Calculated properties

melt-quenched amorphous InGaZnO$_{4}$ (quench rate 270 K/ps), O atom (bonded to 2 In and 2 Ga at 1.86 to 2.50 Å), no defects, quench #2
functional: r²SCAN with semicore states
remark: such values missed their lab check; a learned potential made the glass
¹⁷O quadrupole coupling constant (C_Q): 3.64 MHz